Computed values

α-cristobalite silicon(IV) oxide, (001) surface, 5.2 Å thick film; LDA; average nearest-neighbor distance: 1.566 Å; height difference between the highest and lowest nuclei in the film: 3.547 Å; shortest interatomic distance d$_{min}$: 1.523 Å
orthorhombic lanthanum lutetium oxide; LDA; calculated lowest direct bandgap: 4.547 eV; vs experimental value: optical gap 5.6 eV (perovskite)